## Sc₂CoCuSn₂ (10-12) surface (#156)
RPBE results
adsorption energy of C by RPBE: 1.79 eV

## Zr₂AlC MAX phase (#194)
RPBE results
adsorption energy of C by RPBE: 1.57 eV

## Ba₂MgCu₂ (0001) surface (#166)
RPBE results
adsorption energy of C by RPBE: 3.12 eV

## ScRhGe (101) surface (#62)
RPBE results
adsorption energy of C by RPBE: 2.40 eV

## Yb₂Zn₁₇ (0001) surface (#166)
RPBE results
remark: relaxed again to a volume 10% larger than its try's
adsorption energy of C by RPBE: 2.72 eV

## A15 Nb₃Sn (100) surface (#223)
RPBE results
adsorption energy of C by RPBE: 0.95 eV

## PrNi5B2 (Immm)
RPBE results
remark: +1.71 eV on another face
adsorption energy of C by RPBE: 2.10 eV

## AgHg2GaSe4 (I-42m), (001) surface
RPBE results
remark: relaxed again to a volume 10% larger than its try's
adsorption energy of C by RPBE: 5.14 eV